Calculated properties

Q: What does DFT-PBEsol give for the band of the wag of SiH2 bonded to Cl and O (mixed with the scissor of SiH2 bonded to Cl and O; one mode per cell) at the reacting site after the step O-H* + SiH2Cl2 → O-SiH2Cl* + HCl on hydroxylated α-Al2O3(0001), with 15.3 bridging OH per nm² (1.4 nm² cell) (remark: not checked against measurements; the product may have lower forms; rough, from few k-points)?
A: The infrared intensity per cell, sum of the two in-plane polarizations is 230 km/mol.

Q: What does r2SCAN with half a core hole give for an O atom (of a hydroxyl; neighbours Ga at 1.93 Å (which has 4 O), Ga at 1.98 Å (5 O); H at 1.003 Å; 1.0 Å from the defect) at interstitial H (charge +1; as a hydroxyl; nearest metals Ga at 2.3 Å, Ga at 2.4 Å, Ga at 2.7 Å, Ga at 3.0 Å and Ga at 3.0 Å) in amorphous In-Ga-Zn oxide (In:Ga:Zn = 1:4:1) (1 eV broadening, energy scale calibrated to ZnO's measured peak) (remark: not checked against measurements; a learned potential made the glass)?
A: The σ_peak (O K-edge absorption, 1st of 2 peaks) is 1.10 Mb and the σ_abs at O K-edge peak 2 of 2 is 1.78 Mb.

Task: estimate the r2SCAN with HSE06 band edges result for a Mn_i center in B3 AlAs (chemical potentials referenced to the elemental phases) (remark: a lower state may be missing; not checked against measurements).
Answer: ΔHf (EF = E_VBM + Eg/2) 1.46 eV and ground-state defect charge for EF − EV = Eg/2 2 e

Task: estimate the RPBE result for diffusion of the pair of substitutional S and a vacancy on Si sites along the coherent interface of C54 TiSi2(001) with O-terminated α-quartz SiO2(0001) (surface unit cell ratio 1:1, rotation angle 0.1°, SiO2 strain -2.9% and -3.4%, axis convention a < b < c) (remark: the same calculation in r2SCAN missed its lab check; an idealized interface).
Answer: E_segr vs the same defect in bulk TiSi2 (<0 = bound) -2.78 eV

Task: estimate the DFT-r2SCAN result for antipolar orthorhombic (Pbca) HfO2 with Ba on 6.25% of the cation sites and W on 6.25% of the cation sites (stress-free, one quasi-random Hf28Ba2W2O64 cell) (remark: not checked against measurements).
Answer: energy above the polar orthorhombic phase (Pca2_1) -7.0 meV per formula unit

Q: What does ωB97M-V//ωB97X-D3(BJ) give for the gas-phase dissociation Mg(EtCp)(OH)⁺ → Mg(OH) + EtCp⁺ (remark: not checked against measurements; a ground state's spin is unsure)?
A: The fragmentation energy at 0 K is 3.31 eV.

Task: estimate the r2SCAN+rVV10 result for acetylacetone (enol) adsorbed on bare amorphous HfO2 (intact molecule, surface coverage 0.84 nm^-2) (remark: one small patch, and a learned potential made the glass; at best metastable, as a reacted form is lower in r2SCAN+rVV10).
Answer: q_ads (Bader, net) -0.10 e and adsorption-induced vacuum level shift -0.44 eV

Task: estimate the CCSD(T)//ωB97X-D3(BJ) result for the gas-phase reaction SiH3N(CH3)2 + H2O2 → SiH2(N(CH3)2)(OOH) + H2 (remark: the same calculation in ωB97M-V missed its lab check on activation energies).
Answer: enthalpy barrier at 298 K with respect to the free reactants on the singlet potential energy surface 134.4 kJ/mol